With r2SCANh, we obtain for Ag7CuCd16Al8S32 (I-42m) a calculated E<sub>g</sub> of 2.06 eV.